First-principles data

1. Ga-Zn-O in the amorphous phase (Ga:Zn at. ratio 1:5), Ga atom (bonded to 4 O; 3.83 Å from the defect) at interstitial H (charge +1; as a hydroxyl; nearest metals Zn at 2.4 Å, Zn at 2.5 Å, Zn at 2.6 Å, Zn at 2.8 Å and Zn at 2.8 Å): LAK on r2SCAN geometries (remark: such values missed their lab check; a learned potential made the glass; the sign means little, as η is near 1) C_Q(⁷¹Ga) -17.3 MHz